First-principles data

Cd4Al6PoO12 (#217); DFT-r2SCAN; average Bader volume of Cd: 19.3 Å³; average Bader volume of Al: 3.5 Å³; average Bader volume of Po: 50.3 Å³; average Bader volume of O: 18.1 Å³
C6H12CaN4O9S2 (#2); r2SCAN+rVV10; average Bader volume of Ca: 12.0 Å³; average Bader volume of C: 9.9 Å³; average Bader volume of O: 17.2 Å³; average Bader volume of N: 13.2 Å³; average Bader volume of H: 3.2 Å³; average Bader volume of S: 5.0 Å³